DFT results

Within PBE+U, WCl4 in C2/m is found to have a local spin moment on W of 1.35 μ_B. monoclinic W10O29 in P2/m, No. 10 was studied in vdW-DF3-opt2, where its local spin moment on W equals 0.00 μ_B.